vanadium oxide (V8O15) [C2/m] by r2SCAN => ΔEf -2.56 eV atom⁻¹; vs expt.: V8O15 (P-1): formation enthalpy = -5526.2 kJ/mol (298 K)
Ca3SiO [Pnma] by HSE06 => ΔEf -1.50 eV atom⁻¹
strontium calcium titanium oxide (SrCaTi2O6) [Cmcm] by r2SCAN => ΔEf -3.44 eV atom⁻¹
Co2Pt3Cd intermetallic [P4/mmm] by r2SCAN => ΔEf -0.18 eV atom⁻¹
strontium indium selenide (Sr3In4Se5) [P-3m1] by r²SCAN+rVV10 => ΔEf -1.36 eV atom⁻¹
Ti3Si21N32 [P-6] by HSE06 => ΔEf -1.20 eV atom⁻¹
K15N16O16ClF32 [P1] by r²SCANh => ΔEf -1.36 eV atom⁻¹
Li2Mg3Ge2Se8 [P21] by r2SCAN => ΔEf -0.99 eV atom⁻¹